Computed values

Task: estimate the DFT (LDA) result for the (100) facet of YB (Cmcm) (8.8 Å thick film) (remark: doubtful: it includes the strain energy of another functional's geometry).
Answer: specific surface energy 1.85 J m-2

Q: What does DFT-PBEsol give for the (110) facet of CaLaZnIn (F-43m) (5.3 Å thick film)?
A: The specific surface energy is 0.79 J m-2.

Task: estimate the SevenNet-l3i5 (machine-learned potential) result for the (010) facet of ErSeO3Cl (Pnma) (3.5 Å thick film).
Answer: specific surface energy 0.42 J m-2

Task: estimate the DFT-PBEsol result for the (10-10) facet of Ga3Bi (P6_3/mmc) (11.4 Å thick film) (remark: doubtful).
Answer: specific surface energy 0.37 J m-2

Task: estimate the r2SCAN+D4 result for the (10-10) facet of LaAg2Zn (R-3m) (7.9 Å thick film) (remark: doubtful: the cells may differ in a second way, such as a distortion that only some of them made, so their differences needn't come from the stated change).
Answer: specific surface energy 0.97 J m-2

Task: estimate the DFT-PBEsol result for the (010) facet of La3GeS2 (Immm) (8.9 Å thick film).
Answer: specific surface energy 0.70 J m-2

Task: estimate the DFT-PBEsol result for the (001) facet of YFeAl4 (Pmma) (13.3 Å thick film).
Answer: specific surface energy 1.51 J m-2

Q: What does r2SCAN+rVV10 give for the (010) surface of K2PbSn2Se4 (C2/m) (4.2 Å film) (remark: doubtful: it includes the strain energy of another functional's geometry)?
A: The specific surface energy is 0.31 J m-2.

Q: What does r2SCAN+rVV10 give for the (110) facet of Co4CuGa5 (P4/mmm) (4.0 Å thick film) (remark: doubtful: it includes the strain energy of another functional's geometry)?
A: The specific surface energy is 1.53 J m-2.

Q: What does DFT-PBEsol give for the (010) facet of SrScCuTe3 (P2_1/m) (4.2 Å thick film)?
A: The specific surface energy is 0.43 J m-2.

Task: estimate the DFT (r2SCAN) result for the (110) facet of ordered MgIn0.8Al0.2 (P4/mmm) (4.5 Å thick film).
Answer: specific surface energy 0.67 J m-2

Task: estimate the DFT-PBEsol result for the (100) surface of Mg5Au3 (I4/mcm) (10.6 Å film).
Answer: specific surface energy 1.18 J m-2

Task: estimate the MS1 result for the (11-20) surface of HfAuAl (P-6m2) (6.6 Å film).
Answer: specific surface energy 1.83 J m-2

Task: estimate the DFT (r2SCAN) result for the (10-10) facet of Ti3Co2Al3 (P-62m) (5.8 Å thick film).
Answer: specific surface energy 2.54 J m-2

Q: What does PET-MAD-S 1.6 (machine-learned potential) give for the (100) facet of ordered PbSe0.75Te0.25 (Imm2) (6.2 Å thick film)?
A: The specific surface energy is 0.14 J m-2.

Q: What does hybrid DFT (HSE06) give for the (010) facet of Ga2Al3P4As (Imm2) (5.8 Å thick film)?
A: The specific surface energy is 0.96 J m-2.

Task: estimate the DFT-PBEsol result for the (11-20) facet of YHfN2 (R-3m) (8.2 Å thick film).
Answer: specific surface energy 2.69 J m-2

Task: estimate the DFT (r2SCAN) result for the (10-10) facet of Sr3RhIn3Sn2 (P-62m) (13.3 Å thick film).
Answer: specific surface energy 0.69 J m-2

Q: What does DFT (r2SCAN) give for the (110) facet of Cr3Ru (P4/mmm) (4.0 Å thick film) (remark: doubtful)?
A: The specific surface energy is 2.30 J m-2.

Task: estimate the DFT (r2SCAN) result for the (110) facet of zinc-blende indium(III) phosphide (10.4 Å thick film).
Answer: specific surface energy 0.73 J m-2
Experimentally, it has a surface energy of 0.86 J/m² ((110) face, fracture surface energy).

Q: What does DFT-PBEsol give for the (101) surface of CoPt5Cu4 (P4/mmm) (10.8 Å film) (remark: doubtful: the cells may differ in a second way, such as a distortion that only some of them made, so their differences needn't come from the stated change)?
A: The specific surface energy is 2.21 J m-2.

Task: estimate the DFT-PBEsol result for the (100) surface of Zn4STe3 (I-42m) (11.8 Å film).
Answer: specific surface energy 0.70 J m-2

Task: estimate the DFT (LDA) result for the (100) facet of HfCo2B2 (I4/mmm) (5.1 Å thick film) (remark: doubtful: it includes the strain energy of another functional's geometry).
Answer: specific surface energy 3.71 J m-2

Task: estimate the SevenNet-l3i5 (machine-learned potential) result for the (100) facet of Hf2Zn2Ga (P4/mbm) (9.6 Å thick film).
Answer: specific surface energy 1.27 J m-2

Q: What does DFT (LDA) give for the (110) facet of IrCuO4 (I4_1md) (8.8 Å thick film) (remark: doubtful: it includes the strain energy of another functional's geometry)?
A: The specific surface energy is 1.91 J m-2.

Task: estimate the MACE-MPA-0 (machine-learned potential) result for the (11-20) facet of NaLi4NBr2 (R-3m) (7.6 Å thick film).
Answer: specific surface energy 0.29 J m-2

Q: What does r2SCAN+SOC give for the (100) surface of Pt5Cu2Ga (Pbam) (10.7 Å film) (remark: doubtful: it includes the strain energy of another functional's geometry)?
A: The specific surface energy is 1.95 J m-2.

Q: What does r2SCAN+SOC give for the (010) facet of HgIn2PbCl4 (C2/m) (8.7 Å thick film) (remark: doubtful: it includes the strain energy of another functional's geometry)?
A: The specific surface energy is 0.16 J m-2.

Task: estimate the hybrid DFT (HSE06) result for the (001) facet of TiNb2Ru6Al3 (Immm) (6.5 Å thick film) (remark: doubtful: it includes the strain energy of another functional's geometry).
Answer: specific surface energy 2.94 J m-2

Q: What does DFT-PBEsol give for the (100) facet of SrCu2SiS4 (I-42m) (12.3 Å thick film)?
A: The specific surface energy is 0.40 J m-2.

Q: What does hybrid DFT (HSE06) give for the (001) facet of Ru4Ir4Ni (I4/mmm) (7.5 Å thick film) (remark: doubtful: it includes the strain energy of another functional's geometry)?
A: The specific surface energy is 3.31 J m-2.

Task: estimate the PET-MAD-S 1.6 (machine-learned potential) result for the (101) surface of SrHF (P4/nmm) (13.3 Å film).
Answer: specific surface energy 0.42 J m-2